First-principles data

Crystal, Symmetry, Case, Functional, Result
LiPuCl6, #162, -, r2SCAN+rVV10, electron effective mass m_n* (density of states) 9.9 m0; effective density of states at the conduction band edge at 300 K 7.8e+20 per cm³; ΔE to next CB (same spin) 0.16 eV; effective mass (holes) 6.0 m0; hole DOS effective mass 8.2 m0; effective density of states in the valence band at 300 K 5.8e+20 per cm³
Sr3Pa2ZrN6, C2/m, -, r2SCAN, Pa 6d PDOS per atom integrated over occupied states 2.0; band center ε_6d − E_F of occupied Pa states -4.19 eV; Pa 5f PDOS per atom integrated over occupied states 1.5; band center ε_5f − E_F of occupied Pa states -2.83 eV; Zr 4d PDOS per atom integrated over occupied states 2.2; band center ε_4d − E_F of occupied Zr states -3.56 eV
Cu2HfSeS2, #12, -, HSE06, computed VBM–CBM gap 1.14 eV
Cs2Ru2OF10, #13, 99Ru Mössbauer effect, r2SCAN, Ru Mössbauer isomer shift with respect to ruthenium metal 0.07 mm/s; quadrupolar coupling constant at the Ru nucleus -0.41 mm/s; Ru-site V_zz -5.24 ×10²¹ V/m²; Ru-site field-gradient asymmetry parameter 0.33